Within PBEsol, the (100) tetragonal SnBe2SiP4 surface in I-4 (film thickness 13.1 Å) is found to have a surface energy of 1.2 J/m².
Within HSE06, Hg substituting for Ga in hexagonal Al3Ga2Sr2Ba in P63/mmc (1 out of 8) (remark: doubtful: it includes the strain energy of another functional's geometry) is found to have a substitution energy of 0.1 eV.
Within HSE06, the (100) surface of LaRh2Si2N in I4/mmm (6.0 Å film) is found to have a work function of 3.9 eV.
Within PBEsol, a (001)-oriented film of InRh2Ta2 (roughly 8 angstroms thick, using the ordered phase's crystallographic axes, outermost tantalum atoms replaced by vanadium) is found to have a net magnetic moment of 0.9 μB per atom.
Within PBEsol, Pt substituting for Cr in tetragonal Cr2MgO4 in I41/amd (1 out of 8) (remark: doubtful: the moment doesn't fit the electron count, so bands are partly filled on this k-mesh) is found to have a net spin moment of the cell of 2.158 μB and a largest spin moment on one atom of 2.709 μB.
Within r2SCAN+rVV10, Sr substituting for K (6-fold site) in K4PtP2 in R-3m (1 in 16) is found to have a substitution energy of -1.4 eV.
cubic Cr4NbTa11 in Pm-3m was studied in PET-OMat-S (machine-learned potential), where its formation energy equals 0.1 eV per atom.
Ag substituting for Zn in kesterite Cu2ZnGeS4 in I-4 (1 in 4) was studied in HSE06, where its computed widest gap near the Fermi level equals 1.758 eV and its computed gap between filled and empty levels equals 0.000 eV. Experimentally, undoped Cu2ZnGeS4 (kesterite, I-4) has a band gap of 1.85 eV (direct).
Within PBEsol, the (010) monoclinic BiLuSr2O6 surface in P21/c (film thickness 8.9 Å) is found to have a surface energy of 1.2 J/m².
Within r2SCAN+SOC, the (11-20) surface of Zr3N2 in R3m (6.4 Å film) (remark: doubtful: it includes the strain energy of another functional's geometry) is found to have a surface energy of 2.2 J/m².
Within HSE06, a neutral interstitial F atom in rhombohedral Al6GaP6As in R3m (42 atoms per supercell, pure elements as reference) (remark: doubtful: it includes the strain energy of another functional's geometry) is found to have a formation energy of -1.6 eV.
A neutral Te vacancy (site 5 of 6) in trigonal PtZrHfTe6 in P3m1 (36 atoms/cell) was studied in r2SCAN, where its density of states within about 0.4 eV of the Fermi level equals 0.299 states/eV per atom.